Calculated properties

According to LDA, Mo2 Nb5 V1 (C2) (remark: doubtful: it includes the strain energy of another functional's geometry) has an energy of mixing from V3Mo and Nb3Mo in the Immm structure of 26.18 meV/atom.